* rutile cobalt difluoride, fixed MnF$_{2}$ cell: PBEsol+U computed E$_{g}$ (direct) 3.776 eV
* triclinic K$_{4}$SnO$_{4}$ (potassium orthostannate) (P$\bar{1}$), biaxially strained by -0.5% in the (001) plane: DFT-PBEsol a-axis length 6.455 Å, b-axis lattice constant 6.457 Å, lattice constant c 9.800 Å, density 3.155 g/cm^3, average nearest-neighbor distance ⟨d$_{NN}$⟩ 2.281 Å, minimum distance from Sn to its nearest neighbors 1.970 Å; vs measured: unstrained K4SnO4 (P-1): density = 3.12 g/cm³